DFT results

formula, system, theory, remark, result
the reaction CO* → C* + O* on Rh(211) precovered with 9.4 CO per nm², 1.07 nm² cell, rev-vdW-DF2, "this method missed its lab check on clean surfaces' barriers; the barrier may be too high, as the path starts above the reactants' lowest state", "forward activation barrier from the adsorbed reactant 2.51 eV; reverse barrier height, E_b,rev, from products at infinite separation on the surface 1.51 eV; E_TS − E(gas-phase reactant) 0.94 eV; E_TS(covered) − E_TS(clean), both relative to the gas phase 1.41 eV"
"EtSH adsorbed on hydroxylated α-Al2O3(1-102), with 4.1 terminal OH and 4.1 bridging OH per nm²", "coverage 0.82 per nm², intact", r2SCAN+rVV10, "at best metastable, as a reacted form is lower in r2SCAN+rVV10", Bader net charge on the adsorbed molecule or its fragments -0.06 e; vacuum-level change caused by the adsorbate -0.28 eV